First-principles data

1. Be$_3$ZnCd$_2$Se$_3$Te$_3$(10$\bar{1}$0) surface (P31m), 6.1 Å film: revTPSS (remark: doubtful: it includes the strain energy of another functional's geometry) surface energy 0.29 J/m^2
2. NaLiS (P4/nmm), Pb substituting for Na, 25% Pb: HSE06 calculated maximum gap around the Fermi energy 1.466 eV, calculated HOMO-LUMO gap 0.000 eV, total spin magnetic moment of the cell 1 μ_B, maximum atom-resolved spin moment 0.347 μ_B